Calculated properties

| Crystal | Case | Theory | Remark | Result |
|---|---|---|---|---|
| dissociation of adsorbed SiHF into adsorbed SiF and H on Mo/Si-terminated tetragonal MoSi2(110) | - | RPBE//rev-vdW-DF2 | - | activation energy (Ea) relative to the adsorbed reactant state 0.62 eV |
| [Cu(CO3)(H2O)4]⁰(aq) | distorted octahedral, doublet, ligand bound by 2 O; ligand, in any protonation state: carbonate | ωB97M-V/SMD//B3LYP-D4 with no outer waters | - | lowest Wiberg bond order from Cu to the ligand's O 0.27; highest Wiberg bond order from Cu to the ligand's O 0.28; lowest Cu–OH2 Wiberg bond index 0.06; highest WBI among the Cu–H2O bonds 0.14 |
| wurtzite GaN with 25% La on the cation sublattice | zero stress, one Ga36La12N48 special quasirandom structure (SQS) | DFT-r2SCAN | not checked against measurements | unit-cell parameter a 3.385 Å; lattice parameter c 5.424 Å |
| the gas-phase dissociation Ru(C2H4)(CO)4⁺ → Ru(CO)4 + C2H4⁺ | - | ωB97M-V//ωB97X-D3(BJ) | not checked against measurements | dissociation energy (T = 0 K) 4.11 eV |
| the reaction HCOOH* → CHOH* + O* on Ru(0001) precovered with 1.3 (EtCp) per nm² | 1.59 nm² cell | rev-vdW-DF2 | this method missed its lab check on clean surfaces' barriers; any barrier to entering the layer is left out | ETS − E(gas-phase reactant) -0.17 eV |
| *RuF2 → *RuF + *F on RuAl(100) (Al-terminated) | - | RPBE//rev-vdW-DF2 | this method puts whole depositions too far uphill | reaction energy with each species adsorbed separately -0.69 eV |
| Pca2_1 ZrO2(111) ferroelectric capacitor with V-terminated VN(111) electrodes under short-circuit boundary conditions | thickness: 6 cation planes, electrodes: VN (B1) strained to the film, model: abrupt single-domain, P reference: cubic fluorite | r2SCAN+rVV10 | not checked against measurements; the electrode is strained by up to 6.5%; an electrode reconstructed; the film became distorted at an interface | out-of-plane electric field in the film (negative when opposite to the polarization) 2.1 MV/cm |
| SiCl3 on Si-terminated TaSi2(10-12) | - | r2SCAN+rVV10//rev-vdW-DF2 | the same calculation in rev-vdW-DF2 missed its lab check | formation energy relative to HCl(g), SiH4(g) and H2(g) -3.36 eV |